Simulation summary

MoGe3P5 [P4/nmm] by r²SCAN+rVV10 → site magnetic moment (max.) 0.41 μ_B, saturation magnetisation μ_0M_s 0.00 T, magnitude of the spin polarisation P at the Fermi energy 0.00 %, lowest energy among non-FM spin configurations, referenced to FM -5 meV per magnetic atom
CrMgN2 [#166] by PBEsol → site magnetic moment (max.) 1.26 μ_B, saturation magnetisation μ_0M_s 0.00 T, magnitude of the spin polarisation P at the Fermi energy 0.00 %, lowest energy among non-FM spin configurations, referenced to FM -56 meV per magnetic atom
Pd2Ir2Co13B2 [#10] by r²SCAN → site magnetic moment (max.) 2.11 μ_B, saturation magnetisation μ_0M_s 1.42 T, magnitude of the spin polarisation P at the Fermi energy 62 %, lowest energy among non-FM spin configurations, referenced to FM 44 meV per magnetic atom
TaRuAgO5 [#7] by r²SCAN → site magnetic moment (max.) 1.14 μ_B, saturation magnetisation μ_0M_s 0.00 T, magnitude of the spin polarisation P at the Fermi energy 0.00 %
Fe2NiLu3O9 [#9] by r²SCAN+U (remark: the magnetic order is undecided) → site magnetic moment (max.) 3.84 μ_B, saturation magnetisation μ_0M_s 0.07 T, magnitude of the spin polarisation P at the Fermi energy 86 %, lowest energy among non-FM spin configurations, referenced to FM -107 meV per magnetic atom
NiSc2SbO6 [R3] by r²SCAN+U+rVV10 → site magnetic moment (max.) 1.69 μ_B, saturation magnetisation μ_0M_s 0.00 T, lowest energy among non-FM spin configurations, referenced to FM -4.3 meV per magnetic atom
Rh2ZnO5 [#9] by r²SCAN (remark: the magnetic order is undecided) → site magnetic moment (max.) 0.48 μ_B, saturation magnetisation μ_0M_s 0.28 T, magnitude of the spin polarisation P at the Fermi energy 74 %, lowest energy among non-FM spin configurations, referenced to FM 1 meV per magnetic atom
MnLa2SrO6 [#194] by r²SCAN+U → site magnetic moment (max.) 2.58 μ_B, saturation magnetisation μ_0M_s 0.00 T, lowest energy among non-FM spin configurations, referenced to FM -4 meV per magnetic atom